[hybrid DFT (HSE06)] Mg2LaTaO6 (space group R-3), +3% uniaxial strain along [11-20]: theoretical bandgap = 5.69 eV
[DFT (PBEsol)] Mn2Co3Sn (space group P-3m1), on the lattice of Mn2Co3Ge: net spin moment = 1.50 μB per atom
[HSEsol] Y3TaO7 (space group Cmcm), -3% biaxial strain in the (010) plane: theoretical bandgap = 4.84 eV
[PET-MAD-S 1.6+D3(BJ) (machine-learned potential)] C18H10Cl2O2S2 (space group P-1), -1.2% uniaxial strain along [100] (remark: without LO-TO splitting): ω_max(Γ) = 3200 cm-1
[DFT (r2SCAN)] Sc4MgZnGa2 (space group P4/mmm): formation energy = -0.48 eV atom⁻¹
[EAM (force field)] Ni5Cu3 (space group Cmmm) (remark: without LO-TO splitting): ω_max(Γ) = 307 cm-1
[MACE-MPA-0 (machine-learned potential)] Ca2ScAgS4 (space group P2/m) (remark: without LO-TO splitting): ω_max(Γ) = 277 cm-1
[DFT (r2SCAN)] In2WO6 (space group I-42m): formation energy = -1.97 eV atom⁻¹
[DFT-LDA] V4Cd5O12 (space group C2/c): D(E) averaged from about 0.4 eV below to about 0.4 eV above E_F = 0.596 states/eV per atom, spin polarization ratio near the Fermi energy = 89.89 %, largest on-site spin moment = 1.578 μ_B
[HISS] manganese germanium nitride (space group P6_3/mmc): D(E) averaged from about 0.2 eV below to about 0.2 eV above E_F = 0.102 states/eV per atom, spin polarization ratio near the Fermi energy = 68.29 %, G_H = 159.1 GPa, E_Hill = 382.9 GPa, elastic constant C11 = 351.2 GPa, elastic constant C12 = 88.00 GPa
[hybrid DFT (HSE06)] Cu2HgPbSe2Te2 (space group C2), on the lattice of Cu2HgGeSe2Te2: theoretical bandgap = 0.00 eV
[DFT (PBEsol)] YNi4Ga2Al (space group R-3m): a = 4.017 angstrom, c-axis length = 24.01 angstrom, crystallographic density D_x = 7.277 g/cc, average nearest-neighbor distance = 2.428 angstrom
[rev-vdW-DF2] MoPt3 (space group Pm-3m): D(E) averaged from about 0.2 eV below to about 0.2 eV above E_F = 1.129 states/eV per atom, ⟨v_F⟩ = 2.965 10⁵ m/s, spin polarization ratio near the Fermi energy = 17.94 %, G_H = 104.4 GPa, E_Hill = 276.4 GPa, elastic constant C11 = 362.7 GPa
[DFT (PBEsol)] In2GaP3 (space group Immm): D(E) averaged from about 0.2 eV below to about 0.2 eV above E_F = 0.531 states/eV per atom
[hybrid DFT (HSE06)] BaCaMn4Sb4 (space group Pm): D(E) averaged from about 0.2 eV below to about 0.2 eV above E_F = 0.412 states/eV per atom, spin polarization ratio near the Fermi energy = -9.19 %, largest on-site spin moment = 4.091 μ_B
[mBEEF] Pb2HgSnTeSe3 (space group Pm), at 1.5 GPa: D(E) averaged from about 0.2 eV below to about 0.2 eV above E_F = 0.142 states/eV per atom
[hybrid DFT (HSE06)] V7InN2 (space group P4/mmm) (remark: doubtful): D(E) averaged from about 0.2 eV below to about 0.2 eV above E_F = 0.440 states/eV per atom
[CHGNet 0.3.0 (machine-learned potential)] Ni7PtSn8 (space group P-3m1), -0.75% uniaxial strain along [1-100]: cell volume per atom = 17.9 Å3/atom
[BEEF-vdW] PbO2 (space group Pnma), +3% uniaxial strain along [010] (remark: doubtful: the average over energy may be far from the value at the Fermi level itself, and can even change the other way): D(E) averaged from about 0.4 eV below to about 0.4 eV above E_F = 0.563 states/eV per atom
[MACE-MPA-0 (machine-learned potential)] TiZnGa (space group P6_3/mmc): formation energy = -0.35 eV atom⁻¹
[MACE-MPA-0 (machine-learned potential)] Hf2Ir3Ni3 (space group Pmmm), -0.75% biaxial strain in the (010) plane: cell volume per atom = 14.4 Å3/atom
[DFT (r2SCAN)] CsGeTaS5 (space group P-1), +3.6% biaxial strain in the (001) plane (remark: doubtful): hole effective mass (harmonic mean over directions) = 2.776 m₀
[LDA (VWN)] AuCu4Ni2 (space group P-1): D(E) averaged from about 0.2 eV below to about 0.2 eV above E_F = 0.525 states/eV per atom
[PET-OMat-S (machine-learned potential)] VMo7 (space group P4/mmm): cell volume per atom = 15.5 Å3/atom